Task: estimate the PBE+D3(BJ) result for CuZnS2 in P-6m2 (remark: doubtful).
Answer: lattice constant c 17.65 Å

Q: What does DFT-PBE give for MoTiIrAl6 in #3 (at 7.5 GPa)?
A: The lattice constant a is 4.741 Å, the lattice constant b is 6.711 Å, the lattice constant c is 4.782 Å, the density is 6.277 g/cm³, the mean distance to the nearest neighbour is 2.590 Å and the mean distance from the Ir site to its 10 nearest neighbours is 2.679 Å.